DFT results

## In2SeS (R3m)
PET-OMat-S+D3(BJ) (machine-learned potential) results
Hill-averaged shear modulus GH: 16.11 GPa
modulus of elasticity (Hill average): 40.61 GPa
single-crystal elastic constant C11: 71.74 GPa
single-crystal elastic constant C12: 25.60 GPa
single-crystal elastic constant C13: 12.59 GPa
single-crystal elastic constant C33: 33.01 GPa

## rhombohedral AlGaSc2O6 (R3)
MACE-MPA-0 (machine-learned potential) results
Hill-averaged shear modulus GH: 84.43 GPa
modulus of elasticity (Hill average): 220.1 GPa
single-crystal elastic constant C11: 322.0 GPa
single-crystal elastic constant C12: 149.7 GPa
single-crystal elastic constant C13: 110.4 GPa
single-crystal elastic constant C33: 300.6 GPa